DFT results

## Mn-doped Σ7 (321)[-111] symmetric tilt grain boundary of bcc Mo, substituted for Mo, areal solute concentration 1.08 atoms/nm²
r2SCAN + Landauer transport results
remark: this method missed its lab check on pure metals' clean boundaries; the functionals differ widely on the added resistance; what a magnetic solute adds depends strongly on the functional; the functionals differ on the solute's moment; may not be converged
RA_doped − RA_clean: 0.070 fΩ m²
AR: 0.836 fΩ m²
average probability of electron reflection: 49.9 %
Landauer conductance per unit cross-sectional area: 0.5970 ×10¹⁵ S/m²

## F at the (10-13)[1-210] symmetric tilt grain boundary in hcp Ru, substituting for Ru, 1.5 solute atoms per nm²
PBEsol + Landauer transport results
remark: the same calculation in r2SCAN missed its lab check on pure metals' clean boundaries; may not be converged
RA_doped − RA_clean: 0.102 fΩ m²
AR: 0.423 fΩ m²
average probability of electron reflection: 42.6 %
Landauer conductance per unit cross-sectional area: 1.007 ×10¹⁵ S/m²

## W at the Σ5 (001) twist grain boundary in fcc Rh, substituting for Rh, 1.38 solute atoms per nm²
PBEsol + Landauer transport results
remark: the same calculation in r2SCAN missed its lab check on pure metals' clean boundaries; may not be converged
RA_doped − RA_clean: 0.041 fΩ m²
AR: 0.462 fΩ m²
average probability of electron reflection: 52.2 %
Landauer conductance per unit cross-sectional area: 1.131 ×10¹⁵ S/m²

## F solute at the fcc Cu Σ3 (112)[1-10] STGB, substituted for Cu, areal solute concentration 1.6 atoms/nm²
PBEsol + Landauer transport results
remark: the same calculation in r2SCAN missed its lab check on pure metals' clean boundaries; may not be converged
RA_doped − RA_clean: 0.149 fΩ m²
AR: 0.253 fΩ m²
average probability of electron reflection: 22.2 %
Landauer conductance per unit cross-sectional area: 0.8771 ×10¹⁵ S/m²

## Cl substituted on the Al site at the Al3Sc (L1₂) Σ3 (112)[1-10] symmetric tilt boundary, segregant areal density 1.22 nm^-2
LAK + Landauer transport results
remark: the same calculation in r2SCAN missed its lab check on pure metals' clean boundaries; may not be converged
RA_doped − RA_clean: 0.22 fΩ m²
AR: 1.99 fΩ m²
average probability of electron reflection: 52.8 %
Landauer conductance per unit cross-sectional area: 0.2650 ×10¹⁵ S/m²

## Co-for-Si substitution at the (101) twin boundary of C54-TiSi2, coverage of 2.49 solute atoms per nm², with c the longest axis and a the shortest
LDA + Landauer transport results
remark: the same calculation in r2SCAN missed its lab check on pure metals' clean boundaries; the functionals differ widely on the added resistance; what a magnetic solute adds depends strongly on the functional; the functionals differ on the solute's moment; may not be converged; its magnetic state is unsure
RA_doped − RA_clean: 0.075 fΩ m²
AR: 1.05 fΩ m²
average probability of electron reflection: 40.3 %
Landauer conductance per unit cross-sectional area: 0.3829 ×10¹⁵ S/m²

## Co at the Σ5 [001] symmetric tilt grain boundary with (310) boundary plane in fcc Ir, substituted for Ir, areal solute concentration 1.07 atoms/nm²
r2SCAN + Landauer transport results
remark: this method missed its lab check on pure metals' clean boundaries; the solute hardly binds there; the solute's site lies off the boundary plane; what a magnetic solute adds depends strongly on the functional; the functionals differ on the solute's moment; may not be converged
RA_doped − RA_clean: 0.018 fΩ m²
AR: 0.807 fΩ m²
average probability of electron reflection: 62.3 %
Landauer conductance per unit cross-sectional area: 0.7713 ×10¹⁵ S/m²

## Σ3 (111)[1-10] symmetric tilt grain boundary of CsCl-structured NiAl with substitutional Co on Ni sites, segregant areal density 7.04 nm^-2
PBEsol + Landauer transport results
remark: the same calculation in r2SCAN missed its lab check on pure metals' clean boundaries; what a magnetic solute adds depends strongly on the functional; the functionals differ on the solute's moment; may not be converged; its magnetic state is unsure
RA_doped − RA_clean: 0.243 fΩ m²
AR: 0.922 fΩ m²
average probability of electron reflection: 50.0 %
Landauer conductance per unit cross-sectional area: 0.5420 ×10¹⁵ S/m²

## Al at the Σ9 (114)[1-10] symmetric tilt grain boundary in bcc W, substituted for W, areal solute concentration 4.69 atoms/nm²
PBEsol with spin–orbit coupling + Landauer transport results
remark: the same calculation in r2SCAN missed its lab check on pure metals' clean boundaries; may not be converged
RA_doped − RA_clean: 0.54 fΩ m²
AR: 2.14 fΩ m²
average probability of electron reflection: 63.4 %
Landauer conductance per unit cross-sectional area: 0.2958 ×10¹⁵ S/m²